Simulation summary

## epsilon-SnAg$_3$ [No. 59], 119Sn Mössbauer resonance
r2SCAN results
isomer shift against CaSnO3 or SnO2 (Sn): 2.12 mm/s
quadrupole splitting (Sn): -0.08 mm/s
field gradient Vzz (Sn): 0.99 ×10²¹ V/m²
field gradient's asymmetry (Sn): 0.28

## Hf6InSn [P4/mmm], 119Sn Mössbauer spectrum
r2SCAN results
isomer shift against CaSnO3 or SnO2 (Sn): 1.39 mm/s
quadrupole splitting (Sn): 0.05 mm/s
field gradient Vzz (Sn): -0.61 ×10²¹ V/m²
field gradient's asymmetry (Sn): 0.00

## tetragonal SnSrO$_3$ [No. 140], 119Sn Mössbauer resonance
r2SCAN results
isomer shift against CaSnO3 or SnO2 (Sn): 0.01 mm/s
quadrupole splitting (Sn): -0.12 mm/s
field gradient Vzz (Sn): 1.50 ×10²¹ V/m²
field gradient's asymmetry (Sn): 0.00

## SnIr$_2$La$_5$ [No. 140], 119Sn Mössbauer resonance
r2SCAN results
isomer shift against CaSnO3 or SnO2 (Sn): 1.83 mm/s
quadrupole splitting (Sn): 0.28 mm/s
field gradient Vzz (Sn): -3.34 ×10²¹ V/m²
field gradient's asymmetry (Sn): 0.00